Simulation summary

Compound & Space group & Case & Theory & Remark & Result \\
\hline
O/Ir(111) at θ = 1/4 ML, fcc hollow sites, (2×2) & - & band of the symmetric Ir-O stretch of O bonded to two Ir and Ru (one mode per cell) at the reacting site after the step RuCp2 → Ru(C5H5)* + C5H5*, lateral cell size 1.0 nm² & rev-vdW-DF2 & not checked against measurements; the product may have lower forms & per-cell infrared absorption intensity for light polarized normal to the surface 0.1 km/mol \\
amorphous ternary oxide containing gallium and zinc in a mole ratio of 5 to 1 & - & Ga atom (bonded to 5 O; 3.87 Å from the defect) at an O vacancy holding two H (charge +2; as one H on metal and a hydroxyl; the missing O was bonded to 3 Ga; nearest metals Ga at 1.6 Å, Ga at 2.6 Å, Ga at 3.0 Å, Ga at 3.3 Å and Ga at 3.3 Å) & HSE06 on r²SCAN geometries & such values missed their lab check; a learned potential made the glass & C_Q(⁷¹Ga) -29.2 MHz \\
β-ZrF$_{4}$(100) with one extra ZrF$_{4}$ unit & - & reaction Zr(OCH3)* + F* + CH3OH(g) → Zr(OCH3)2* + HF(g) at the added Zr atom (originally bonded to 6 F), lateral cell area of 1.54 nm² & HSE06-D3(BJ)//r²SCAN+rVV10 & not checked against measurements; a state may be metastable & ΔE$_{uptake}$ of the ligand 0.07 eV \\
tetragonal Al$_{3}$Zr & I4/mmm & free-standing 3.66 nm thick (001) film, D0_23, 25-layer slab, both surfaces Al-terminated, cut 2.14 Å above the underlying Al/Zr layer, T = 300 K, transport along [010] & DFT (r2SCAN) & not checked against measurements & Sharvin conductance per width G$_{Sh}$/W at a Fermi-level offset of -0.2 eV 19.0 G₀/nm; Sharvin conductance per width G$_{Sh}$/W at a Fermi-level offset of -0.1 eV 19.8 G₀/nm; Sharvin conductance per width G$_{Sh}$/W at a Fermi-level offset of +0.1 eV 21.2 G₀/nm; Sharvin conductance per width G$_{Sh}$/W at a Fermi-level offset of +0.2 eV 22.4 G₀/nm \\
α-cristobalite SiO2(101) with 4.9 single silanols per nm² & - & band of the Si-O stretch of OH bonded to Hf and Si (one mode per cell) at the reacting site after the step O-Hf(OMe)3* → O-HfH(OMe)2* + H2C=O (earlier: Hf(OMe)4 monomer binds at O-H and loses OMe as MeOH), 1.6 nm² cell & r²SCAN+rVV10 & the product may have lower forms & mean internuclear distance r of the bonds taking part in the stretch 1.673 Å; k$_{∥}$ (Cartesian, interatomic, along the bond) 19.4 eV/Å² \\
Mg at a (11$\bar{2}$2)[1$\bar{1}$00] STGB in hcp Ru & - & dopant on Ru site, 1.06 dopant atoms/nm² & r²SCAN + Landauer transport & this method missed its lab check on pure metals' clean boundaries; may not be converged & solute-induced increase in specific grain boundary resistance 0.095 fΩ m²; specific resistance 0.487 fΩ m²; electron reflection coefficient R (mean) 45.0 %; ballistic Landauer conductance per unit area 0.9246 ×10¹⁵ S/m² \\
the reaction MoHCp(CO)3* → MoCp(CO)3* + H* on Mo(110) precovered with 11.4 O per nm² & - & 1.75 nm² cell & optB88-vdW//rev-vdW-DF2 & the same calculation in rev-vdW-DF2 missed its lab check on clean surfaces' barriers; the layer has a lower arrangement that the search missed & transition-state energy referenced to the vapor-phase reactant -2.13 eV; ΔE$_{TS}$ relative to the clean surface (gas-phase reference for both) 3.10 eV \\
Ge-doped AlAs (F-43m, 6.8×10²⁰ cm⁻³, 3.12% of As sites substituted) & - & neutral dopants arranged periodically, fixed undoped r2SCAN cell, without spin-orbit interaction & LAK on r²SCAN geometries & the same calculation in HSE06 missed its lab check & optical effective mass of the undoped host at the same hole concentration in the rigid-band approximation 0.568 m₀; unscreened plasma energy of the undoped host in the rigid-band approximation at the same hole concentration 1.29 eV \\
adsorbed Sb2 cluster on the basal plane of monolayer 1T-PtSe$_{2}$ & - & most stable configuration found, no reaction with the surface & r²SCAN+rVV10 & this method missed its lab check; the intact adatom is only metastable & average adatom–adatom binding energy per atom of the cluster, isolated-adatom reference (positive = attractive) 1.05 eV; E_(N−1) + E$_{1}$ − E$_{N}$ (adsorbed clusters and isolated adatom) 2.10 eV \\
thermal ALD of TiSi on Si-terminated TiSi(210) (axes b < c < a) from TiCpCl3, then SiHCl3, then H2 & - & doses: 10 Pa for 2 s then 100 Pa for 10 s then 100 Pa for 10 s, with 5 s purges & a mean-field microkinetic model on r²SCAN+rVV10//rev-vdW-DF2 (worse than guessing on published processes) & this model missed its lab check; the model has no sink for the precursor's carbon, so any that stays limits growth; some by-products' volatility is assumed; no growth of TiSi, with solid TiC favoured; that may be false, as this functional puts deposition too far uphill & net Si growth per cycle at 200 °C 0.00 atoms/nm²; net Ti growth per cycle at 200 °C 0.00 atoms/nm²; net Si growth per cycle at 300 °C 0.00 atoms/nm²; net Ti growth per cycle at 300 °C 0.00 atoms/nm² \\
bare Pd(100) following chlorine adsorption, 0.8 × 10¹⁴ cm⁻² Cl added & - & reaction 1/2 Cl2(g) → Cl(surface), lateral cell area of 1.21 nm² & r²SCAN+rVV10 & this method missed its lab check; its electronic state is in doubt; r2SCAN+rVV10's magnetism here may be an artefact & mean reaction energy between zero coverage and this coverage -2.41 eV \\
heavily aluminum-doped GaN (P63mc, 2.78% of the gallium replaced, 1.2×10²¹ dopant atoms/cm³) & - & neutral dopants arranged periodically, fixed undoped r2SCAN cell, without spin-orbit interaction & LAK on r²SCAN geometries & not checked against measurements & number of free carriers each dopant contributes to the host bands 0.00 \\
dissociation of adsorbed NbI$_{5}$ into NbI$_{4}$* and I* on Si-terminated NbSi$_{2}$(10$\bar{1}$2) bearing 6.5 CH$_{3}$ per nm² & - & simulation cell of 1.53 nm² in the surface plane & harmonic transition-state theory on RPBE//rev-vdW-DF2 & the surface itself rearranges; includes a transfer of charge that depends on the cell, and is probably overstated; the barrier may be far too high, as the path may not begin at the reactant's lowest pose; the layer rearranges into a higher form than its reference, and a lower one may exist; may include a further rebuilding of the surface; may be too fast, as any rise to the separated fragments isn't counted & log10(k$_{f}$/s⁻¹) at 200 °C -34.7; log10(k$_{f}$/s⁻¹) at 300 °C -26.7; log10(k$_{f}$/s⁻¹) at 400 °C -21.1 \\
adsorbed Al(C$_{2}$H$_{5}$) on Al-terminated Al$_{3}$Ti(110) carrying 10.7 pre-adsorbed C per nm² & - & simulation cell of 1.4 nm² in the surface plane & rev-vdW-DF2 & the surface itself rearranges; the layer has a lower arrangement that the search missed; may include a further rebuilding of the surface & adsorption-induced work function shift Δφ 0.03 eV; maximum harmonic vibrational wavenumber of the adsorbate 2978 cm⁻¹ \\
AgCl(100) & - & reaction Ag* + Cl* + HI(g) → AgI* + HCl(g) at a top Ag atom (originally bonded to 4 Cl), lateral cell area of 1.81 nm² & ωB97M-V//r²SCAN+rVV10 & not checked against measurements; the whole slab distorted, so it may not be the real surface & ΔE$_{uptake}$ of the ligand -0.65 eV \\
amorphous In-Ga-Zn oxide (In:Ga:Zn = 5:1:3) & - & O atom (bonded to 1 In and 2 Zn; to 1 In and 3 Zn without the defect; 3.22 Å from the defect) at an O vacancy with one H 3.8 Å away (charge -1; as H on metal; the missing O was bonded to 1 Ga and 2 Zn; the metals nearest to the vacant site are In at 1.6 Å, In at 1.8 Å, Zn at 1.9 Å, Zn at 3.5 Å and In at 3.6 Å) & HSE06 on r²SCAN geometries & such values missed their lab check; a learned potential made the glass; it may ionize in a larger cell; metals trap two of the electrons, and in HSE06 such forms are almost never as stable as charge +1; the sign means little, as η is near 1 & ¹⁷O NMR quadrupolar coupling parameter C_Q 4.57 MHz \\